Computed values

HSE gives palladium silicide (Pd2Si) (Fm-3m) a density of states within about 0.2 eV of the Fermi energy of 0.509 states/eV per atom and a mean Fermi velocity ⟨v_F⟩ of 6.418 10⁵ m/s.